Calculated properties

Formula; Space group; Method; Result
O16SmV4Y3; C222, No. 21; r2SCAN shifted to the HSE06 gap; "refractive index for 589 nm light polarised parallel to the a-axis 2.19; refractive index along the b axis at 589 nm 2.01; refractive index nc at 589 nm 2.01"
Mg8In3; C2/m; r2SCAN; "smallest magnesium–magnesium separation d_min 3.11 angstrom; nearest-neighbour Mg–In distance 3.13 angstrom"